First-principles data

At the DFT-r2SCAN level, Sc5Sn2As (I4/mcm) shows a formation energy from the elements of -0.7 eV atom⁻¹.
At the r2SCAN+rVV10 level, C₁₃H₁₂N₄O₉S (P1̄, no. 2) shows a formation energy from the elements of -0.3 eV atom⁻¹.
At the DFT-r2SCAN level, CaLaAgSi₃ (Fmmm, no. 69) shows a formation energy from the elements of -0.6 eV atom⁻¹.
According to r2SCAN+rVV10, PmSeCl (P2₁/m, no. 11) has a formation energy from the elements of -2.4 eV atom⁻¹.
According to DFT-r2SCAN, Sc₃CoIn₃Ge₂ (P6̄2m, no. 189) has a formation energy from the elements of -0.5 eV atom⁻¹.
According to DFT-r2SCAN, CaSiF₆ (R3̄, no. 148) has a formation energy from the elements of -3.8 eV atom⁻¹. Measurements on CaSiF6 (tetragonal) find a formation enthalpy of -2824 kJ/mol (298.15 K).
At the DFT-r2SCAN level, AgAu₅Al₄ (Immm, no. 71) shows a formation energy from the elements of -0.2 eV atom⁻¹.
According to r2SCAN+U, Rb2CeCu3F12 (R-3m) has a formation energy from the elements of -2.7 eV atom⁻¹.
At the DFT-r2SCAN level, Y3Rh2In (P4/mmm) shows a formation energy from the elements of -0.8 eV atom⁻¹.
According to DFT-r2SCAN, Mg₂RuSi (P6₃/mmc, no. 194) has a formation energy from the elements of -0.3 eV atom⁻¹.
At the DFT-r2SCAN level, La2PdAu3Zn4 (P-4m2) shows a formation energy from the elements of -0.6 eV atom⁻¹.
At the DFT-r2SCAN level, K₂LiAsF₆ (Fm3̄m, no. 225) shows a formation energy from the elements of -2.7 eV atom⁻¹.
According to DFT-r2SCAN, ZrPdP (P6̄2m, no. 189) has a formation energy from the elements of -1.1 eV atom⁻¹.
According to r2SCAN+U+rVV10, TlBaMnBr5 (C2/c) has a formation energy from the elements of -1.6 eV atom⁻¹.
At the r2SCAN+rVV10 level, C₁₇H₁₆O₄S (Cc, no. 9) shows a formation energy from the elements of -0.2 eV atom⁻¹.
At the DFT-r2SCAN level, VNiAl2 (P4/mmm) shows a formation energy from the elements of -0.5 eV atom⁻¹.
According to DFT-r2SCAN, Ta₄AlB (P4/mcc, no. 124) has a formation energy from the elements of -0.5 eV atom⁻¹.
At the DFT-r2SCAN level, Au₃Sn₄As (Cmmm, no. 65) shows a formation energy from the elements of -0.1 eV atom⁻¹.
According to r2SCAN+rVV10, CsCoScSe₃ (Cmcm, no. 63) has a formation energy from the elements of -1.4 eV atom⁻¹.
According to DFT-r2SCAN, Sr₂Zn₃AlSi₄ (P4̄m2, no. 115) has a formation energy from the elements of -0.3 eV atom⁻¹.
At the DFT-r2SCAN level, YbNb(BO3)2 (R-3) shows a formation energy from the elements of -2.8 eV atom⁻¹.
At the DFT-r2SCAN level, YbP₅ (P2₁, no. 4) shows a formation energy from the elements of -0.5 eV atom⁻¹.
According to r2SCAN+U+rVV10, NaPuVBr₆ (P3̄1c, no. 163) has a formation energy from the elements of -1.6 eV atom⁻¹.
According to r2SCAN+U, NaNiRhCl₆ (P3̄1c, no. 163) has a formation energy from the elements of -1.2 eV atom⁻¹.
According to r2SCAN+rVV10, Ag₃I₂Cl (P3m1, no. 156) has a formation energy from the elements of -0.3 eV atom⁻¹.
According to DFT-r2SCAN, SrNi₅Sb₂ (Immm, no. 71) has a formation energy from the elements of -0.2 eV atom⁻¹.
At the r2SCAN+rVV10 level, GaAtBr (P1, no. 1) shows a formation energy from the elements of -0.6 eV atom⁻¹.
At the DFT-r2SCAN level, La₂MnNiSi₄ (Amm2, no. 38) shows a formation energy from the elements of -0.7 eV atom⁻¹.
According to DFT-r2SCAN, VNi₁₂Al₃ (P4/mmm, no. 123) has a formation energy from the elements of -0.4 eV atom⁻¹.
According to r2SCAN+rVV10, Y₇FeBr₁₂ (P1̄, no. 2) has a formation energy from the elements of -1.8 eV atom⁻¹.
At the DFT-r2SCAN level, FeRhPd₂ (P4mm, no. 99) shows a formation energy from the elements of -0.1 eV atom⁻¹.
At the DFT-r2SCAN level, CsTcF₅ (Imma, no. 74) shows a formation energy from the elements of -2.7 eV atom⁻¹.